DFT results

At the r²SCAN with HSE06's shift level, amorphous Ga₀.₁₆Ge₀.₃₂Se₀.₅₂ (remark: a learned potential made the glass) shows a refractive index at a wavelength of 1550 nm of 3.190.

At the r²SCAN+rVV10 level, amorphous Si–B–C–N (5 at.% Si, 51 at.% B, 29 at.% C and 15 at.% N, density 2.797 g/cm³) (remark: a learned potential made the glass) shows a Young's modulus of elasticity of 363 GPa, a mean bond distance of 1.624 Å, an energy of formation of -0.0893 eV/atom and a pressure (p) of 11 GPa.